Within DD-r2SCAN, interstitial Co in monoclinic HfO2 (P21/c) (net spin 2 μB at charge +3 and 1 μB at charge +2) (remark: the host also self-traps holes; such values missed their lab check) is found to have a vertical emission energy for recombination of a valence band hole with the defect in charge state +2 of 0.60 eV and a vertical absorption energy for exciting a valence band electron to the defect at charge +3 of 2.43 eV. A Si atom (bonded to 3 O at 1.62 to 1.64 Å and 1 Si at 2.36 Å; 1.1 Å into the amorphous SiO2 from the interface) in a stack of SiO2/Si(001) (model 4) was studied in hybrid DFT (HSE06) (remark: one small model of the interface), where its ground-state intrinsic atomic orbital (IAO) charge on the silicon atom equals 1.47 e. Within optB88-vdW//rev-vdW-DF2, the reaction C6H6* + O* → cyclo[CCHCHCHCHCH]* + OH* on Ru(0001) (remark: not checked against measurements) is found to have a ΔE_rxn (species adsorbed separately) of 1.05 eV. One CH4 molecule in SiBCN glass (H atomic fraction 8%, model stoichiometry Si28B24N54C8H10) (energetically preferred site in one glass model, centered 2.61 Å from the nearest atom of the unperturbed network, closest approach H–H at 2.04 Å, guest at rest) was studied in r2SCAN+rVV10 (remark: the glass is a bond-switching model; bonds of the glass change; for the intact gas, which may also react with the glass; counted from a lower form of the glass), where its guest harm. vib. freq. (7th highest, glass fixed) equals 1340 1/cm, its guest harm. vib. freq. (8th highest, glass fixed) equals 1310 1/cm, its guest harm. vib. freq. (9th highest, glass fixed) equals 1300 1/cm, its guest harm. vib. freq. (10th highest, glass fixed) equals 330 1/cm, its guest harm. vib. freq. (11th highest, glass fixed) equals 330 1/cm and its guest harm. vib. freq. (12th highest, glass fixed) equals 290 1/cm. Within HSE06 on r2SCAN geometries, a Ga atom (bonded to 4 O; 3.15 Å from the defect) at an O vacancy holding two H (charge +2; as one H on metal and a hydroxyl; the missing O was bonded to 2 In and 1 Zn; nearest metals In at 2.0 Å, Zn at 2.5 Å, Zn at 2.8 Å, Zn at 3.7 Å and Ga at 4.0 Å) in reduced-density amorphous InGaZnO4 (ρ = 4.75 g cm⁻³) (remark: such values missed their lab check; a learned potential made the glass; includes a lasting rearrangement of the glass) is found to have a ⁷¹Ga quadrupolar coupling constant C_Q of 19.1 MHz. Within r2SCAN ΔSCF on r2SCAN+rVV10 geometries, a surface Al atom (bonded to 3 O, and to C of the adsorbate; 0.5 Å above the adsorbate-free surface's top heavy atom; one of 2 alike) beside reacted GaMe3 (split into CH3Ga (on O) and 2 × CH3 (on Al)) on bare α-Al2O3 (0001) substrate (coverage 0.73 × 10¹⁴ cm⁻²) (remark: its lab check passed, but had no case like this; other products may be lower) is found to have a ΔBE(Al 2p3/2) vs. the substrate peak of -1.09 eV, an initial-state contribution to the Al 2p3/2 core-level shift relative to the substrate peak of -1.36 eV and a final-state component of the Al 2p3/2 CLS (referenced to the substrate line) of 0.27 eV. A fluorine–hydrogen defect pair (F(O)–H(i)) in rhombohedral LaAlO3 (energetically preferred configuration in each charge state) was studied in hybrid DFT (HSE06) (remark: rough, as the host's stress is far from linear; not checked against measurements), where its change in defect formation energy at -1.5% volumetric strain under hydrostatic deformation, charge state 0 equals 166 meV, its change in defect formation energy at +1.5% volumetric strain under hydrostatic deformation, charge state 0 equals -170 meV, its change in defect formation energy at +2% biaxial strain in the (001) plane for charge state 0 equals -474 meV and its ΔE_form (-1% strain, uniaxial stress ∥ [100], q = 0, most stable orientation) equals -36 meV. Within ωB97M-V//ωB97X-D3(BJ), gaseous SnCl3(NHMe) (name: trichloro(methylamido)tin) is found to have a proportion of N 2p character in the vertically ionised molecular orbital of 76 %, a proportion of H 1s character in the vertically ionised molecular orbital of 10 %, a proportion of Cl 3p character in the vertically ionised molecular orbital of 6 % and an rms radius of the hole orbital for vertical ionization of 1.5 angstrom. Within transition-state theory on optB88-vdW//r2SCAN+rVV10, tricarbonyl(trimethylenemethane)ruthenium adsorbed on a full inhibitor layer of (dimethylamino)trimethylsilane (bound by SiMe3(NMe2) → SiC5H14N* + ½ H2; 2.0 per nm²), less one molecule per cell, on Mo (110), bare (lateral cell area 1.54 nm², under 10 Pa of gas) (remark: not checked against measurements; the adsorbed molecule has taken so much charge that it has all but reacted; with estimated vibrations) is found to have a log10 of the equilibrium fractional coverage by the intact molecule at 250 °C, ignoring reactions of 0.0. Within r2SCAN ΔSCF, a nitrogen–tin defect pair (N(O)–Sn(Zn)) in zincite (ZnO) (charge +1, atom: N with 3 Zn at 1.96 to 1.97 Å and 1 Sn at 1.97 Å, part of the defect) (remark: such values missed their lab check) is found to have a N 1s XPS chemical shift vs. N on the O site (q = -1) of 2.02 eV, an initial-state N 1s binding-energy shift with respect to the N_O defect with charge -1 of 1.95 eV and a final-state contribution to the N 1s core-level shift relative to N on the O site in charge state -1 of 0.07 eV. Within PBE0-D3(BJ), gaseous VCl3(NH2) is found to have a dipole moment of the molecule, μ of 3.06 D, a HOMO level of -7.70 eV, a calculated HOMO/LUMO gap, ΔEH-L of 3.80 eV, a zero point energy of 76.7 kJ mol⁻¹, a molar entropy under standard conditions of pressure, 298 K of 386 J/(mol K) and a harmonic wavenumber of the strongest infrared band of 537 1/cm. The etch step (*O)3Si(OH) + FNO(g) → (*O)3SiF + OH(NO)(g) (FNO replacing OH) on OH-terminated α-cristobalite SiO2(101) (4.9 single silanols/nm²) (surface area of 1.63 nm² per cell) was studied in transition-state theory on rev-vdW-DF2//r2SCAN+rVV10 (remark: r2SCAN+rVV10 missed its lab check on barriers; a lower path may exist), where its log10 of the rate per empty site in s⁻¹ for gas-phase reactant at 1 Torr crossing the barrier at 25 °C equals -4.0, its log10 of the rate per empty site in s⁻¹ for gas-phase reactant at 1 Torr crossing the barrier at 250 °C equals -2.0, its log10 of the rate per empty site in s⁻¹ for gas-phase reactant at 1 Torr crossing the barrier at 600 °C equals -0.7, its log10(k/s⁻¹) from the adsorbed state at 25 °C equals 0.9, its log10(k/s⁻¹) from the adsorbed state at 250 °C equals 5.5 and its log10(k/s⁻¹) from the adsorbed state at 600 °C equals 8.0. the gas-phase dissociative ionization e⁻ + RhCl(NH2) → RhCl⁺ + NH2 + 2 e⁻ was studied in r2SCAN-D4//ωB97X-D3(BJ) (remark: not checked against measurements; a ground state's spin is unsure), where its thermochemical threshold at 0 K equals 11.37 eV. Within ωB97M-V/SMD//B3LYP-D4 with no outer waters, aqueous [MoO3Cl]⁻ (tetrahedral, singlet) is found to have a WBI(Mo–Cl) of 0.66 and a Mo–oxo Wiberg bond index of 1.54. Within ωB97M-V//ωB97X-D3(BJ), the gas-phase dissociative electron attachment e⁻ + BCl2(OPh) → BCl(OPh) + Cl⁻ (remark: not checked against measurements) is found to have a thermochemical threshold at 0 K of 1.66 eV. the reaction Al(Cp)* → Al* + (Cp)* on Al/Ni-terminated NiAl(110) was studied in optB88-vdW//rev-vdW-DF2 (remark: this method puts whole depositions too far uphill), where its ΔE_rxn (species adsorbed separately) equals 1.30 eV. SrIrIn2 (Cmcm, no. 63) (at the r2SCAN equilibrium geometry, lattice constants ordered a < c < b) was studied in LAK + Boltzmann transport with a constant mean free path (remark: not checked against measurements), where its transverse orbital magnetoresistance Δρ/ρ at Bλ = 100 T nm (averaged over three axes) equals 2.3 %, its transverse orbital magnetoresistance Δρ/ρ at Bλ = 1000 T nm (averaged over three axes) equals 53 %, its longitudinal orbital MR ratio [ρ(B) − ρ(0)]/ρ(0) at Bℓ = 100 T nm, three-axis mean equals 0.81 % and its longitudinal orbital MR ratio [ρ(B) − ρ(0)]/ρ(0) at Bℓ = 1000 T nm, three-axis mean equals 16 %. Within DFT (r2SCAN), germanium at the nitrogen position in wurtzite GaN (net spin moment: 1 μB for charge +4, 2 μB for charge +3, metastable defect configuration for charge +4) (remark: it has rearranged away from the named sites; one charge is never the lowest (negative U); the same atoms are lower as another defect; the spin is unsure; a lower electronic state was found; one charge would lose its carrier to a band; such values missed their lab check) is found to have an energy released on relaxing charge state +4 from the equilibrium geometry of charge state +3 to its own of 0.59 eV and an energy released on relaxing charge state +3 from the equilibrium geometry of charge state +4 to its own of 1.79 eV. Within ωB97X-D3(BJ), gaseous TaO(NH2)2⁻ (singlet, anion of: diamidooxotantalum) is found to have a ZPE of 1.396 eV, an ω_min (harmonic) of 107 1/cm and a highest harmonic frequency ω_max of 3675 1/cm. Within r2SCAN-D4//ωB97X-D3(BJ), the gas-phase dissociative ionization e⁻ + RhCp(py) → Rh(py) + Cp⁺ + 2 e⁻ (py: pyridine) (remark: not checked against measurements) is found to have a thermochemical threshold at 0 K of 12.04 eV. Within hybrid DFT (HSE06), amorphous indium zinc oxide (1:3 In:Zn) with one O replaced by F (site: O, original first shell: 3 Zn at 1.93/2.02/2.03 Å + 1 In at 2.11 Å) (remark: a learned potential made the glass; not checked against measurements; one site in one model; in a larger cell the conduction band may take its electrons) is found to have a transition level (+/-) below Ec of -0.78 eV. Within harmonic transition-state theory on RPBE//rev-vdW-DF2, the reaction CuCl* → Cu* + Cl* on Al-terminated θ-CuAl2(001) precovered with 6.8 CH3 per nm² (in-plane cell area 1.46 nm²) (remark: the surface itself rearranges; the layer rearranges into a higher form than its reference, and a lower one may exist; an adsorbed state may be short-lived; the saddle has no imaginary mode on a rigid slab) is found to have a log10 k_fwd (s⁻¹) at 200 °C of 5.0, a log10 k_fwd (s⁻¹) at 300 °C of 6.2 and a log10 k_fwd (s⁻¹) at 400 °C of 7.1. La on Hf's site in a stack of amorphous HfO2 between W(110) electrodes with 6.2 more O per nm² (2.7 Å from the electrode's outer plane at interface 1, at a site bonded to 7 O, 8.8×10¹³ per cm²) was studied in DFT (r2SCAN) (remark: one site in one model; includes a wider rearrangement of the stack; not checked against measurements), where its energy to form the defect with electrons exchanged at the electrode Fermi level and atoms with dhcp lanthanum and hcp hafnium equals -0.17 eV. CH2OH* -> CHOH* + H* on RhSi(011) with the MnP structure, Si-terminated, in the b < a < c setting was studied in rev-vdW-DF2 (remark: not checked against measurements), where its ΔE_rxn (species adsorbed separately) equals 0.37 eV.